Calculations on Zn at the Rh(111)/α-quartz SiO2(0001) coincidence interface with O-terminated SiO2 (most stable site, one solute atom per 0.81 nm², matched at 13:4 surface cells, rotated by 13.9°, SiO2 strained by -1.5% and -1.5%) with DFT-r2SCAN (remark: an idealized interface, with no sites tried inside the SiO2) yield a shortest Zn–O interatomic distance involving the solute of 1.92 angstrom, a shortest Zn–Rh interatomic distance involving the solute of 2.56 angstrom, a Bader charge of solute Zn of 1.31 e and a Voronoi polyhedral volume of the Zn solute atom of 12.0 Å3.